- layered hexagonal phase of Al0.75Sc0.25N with a boron cation fraction of 8.33%, constrained to stay flat, no applied stress, one SQS realization with cell contents Al32Sc12B4N48: r2SCAN+rVV10 mean Bader charge of Al 2.51 e, mean Bader charge of B 2.25 e, mean Bader charge of Sc 1.88 e, mean Bader charge of N -2.33 e
- a single Co adatom on one layer of pseudomorphic Au on Ru(0001): RPBE (remark: not checked against measurements; the added element's arrangement is assumed) hopping diffusion barrier in the easiest direction 0.111 eV, barrier for exchange with a surface atom 0.463 eV